Simulation summary

W substituting for Ru at the coincidence interface of RuAl(110) with N-terminated TiN(111), most stable site, one solute atom per 1.64 nm², matched at 13:21 surface cells, rotated by 11.3°, TiN strained by 1.7% and -1.2% by DFT (r2SCAN) (remark: an idealized interface, with no sites tried inside the TiN) -> shortest W-N distance from the solute 2.03 Å, shortest W-Al distance from the solute 2.62 Å, Bader charge of the W solute 0.43 e, Hirshfeld magnetic moment of the W solute 0.00 μB, Voronoi volume of the W solute 12.4 Å³